1. monoclinic Nb4V [C2/m, monoclinic]: HSEsol (remark: doubtful: it relaxed to a cell whose proportions differ from the given one's by over 8%) calculated VBM–CBM gap 0.00 eV
2. Mn2CdZnO4 [I-42m], on the lattice of Mg2CdZnO4: TASK calculated VBM–CBM gap 0.00 eV
3. tetragonal PbPtLi2Sr [I4mm, tetragonal]: DFT-HSE06 calculated VBM–CBM gap 0.00 eV
4. monoclinic CuW2Ta2 [C2/m, monoclinic], keeping the Ta2W2Mo lattice: HSE03+SOC calculated VBM–CBM gap 0.00 eV
5. monoclinic ordered In0.25Ga0.5Al0.25Sb [C2/m, monoclinic]: DFT-HSE06 calculated VBM–CBM gap 0.00 eV
6. monoclinic ordered Ag2CdSiSe3.5S0.5 [Pm, monoclinic]: sX-LDA calculated VBM–CBM gap 1.28 eV
7. orthorhombic CdBe2Se2Te [Cmc21, orthorhombic]: r2SCAN-L calculated VBM–CBM gap 1.94 eV
8. CaSnO3 [Cmcm], +1% uniaxial strain along [100]: r2SCAN0 calculated VBM–CBM gap 5.38 eV; vs experiment: unstrained CaSnO3 (perovskite, Pnma): optical gap 4.44 eV